| Compound | Space group | Functional | ΔH_f [eV per atom] |
|---|---|---|---|
| silver niobate | No. 14 | DFT (r2SCAN) | -2.07 |